Calculated properties

| Compound | Space group | Case | Theory | Remark | Formation energy E_f [eV] |
|---|---|---|---|---|---|
| MgZn3W4O16 | P2 | neutral Mg interstitial, 24-atom cell, from the pure elements | r2SCAN | doubtful | 0.07 |
| ScHf5N5 | P-1 | neutral Hf vacancy (site 3 of 3), 33-atom cell, from the pure elements | optB88-vdW | doubtful: it includes the strain energy of another functional's geometry | 3.24 |
| Hf4MoC3N2 | R-3m | neutral C vacancy (next to 3 Hf and 3 Mo), 30-atom cell, from the pure elements | SG4 | doubtful: it includes the strain energy of another functional's geometry | 0.51 |
| Cd4HgTe5 | No. 8 | Va_Te^0 (site 4 of 5), 30-atom cell, from the pure elements | HSE06 | doubtful: it includes the strain energy of another functional's geometry | 2.13 |
| Al3InLa2Pd4 | No. 21 | Al_La^0, 30-atom cell, from the pure elements | PBEsol | doubtful | 2.59 |
| AlO4V | No. 13 | Li_i^0, 24-atom cell, from the pure elements | PBEsol | - | -1.63 |
| Cd4Hg3Te7 | P1 | neutral Hg vacancy (site 3 of 3), 28-atom cell, from the pure elements | vdW-DF2 | - | 1.14 |
| HfIrRh2 | No. 123 | O_i^0, 32-atom cell, from the pure elements | PBEsol | - | -0.49 |
| La4Ge3 | I-43d | neutral Ge interstitial, 28-atom cell, La-rich | LDA | doubtful: it includes the strain energy of another functional's geometry | 2.13 |
| Hg7Se2Te5 | Cm | neutral Hg vacancy (site 7 of 7), 42-atom cell, from the pure elements | r2SCAN | - | 1.64 |
| Ag2Cs3P2Rb | No. 6 | Va_P^0 (9-fold site), 32-atom cell, from the pure elements | PBEsol | doubtful | 2.62 |
| In7Rh4Y3 | No. 2 | Rh_In^0 (site 2 of 4), 28-atom cell, from the pure elements | HSE06 | doubtful: it includes the strain energy of another functional's geometry | 0.41 |
| L12 Pd3Y | - | Va_Y^0, 32-atom cell, Pd-rich | r²SCAN+D3(BJ)-ATM | doubtful | 2.09 |
| CdSeTeZn | No. 24 | Te_Zn^0, 32-atom cell, from the pure elements | rev-vdW-DF2 | doubtful: it includes the strain energy of another functional's geometry | 2.67 |
| As4TiZr3 | No. 156 | Va_As^0 (site 2 of 4), 32-atom cell, from the pure elements | r2SCAN | - | 4.05 |
| AgSbTe2 | P-3m1 | neutral Ag-on-Sb antisite (site 1 of 2), 36-atom cell, from the pure elements | r²SCAN+SOC | doubtful: it includes the strain energy of another functional's geometry | -0.74 |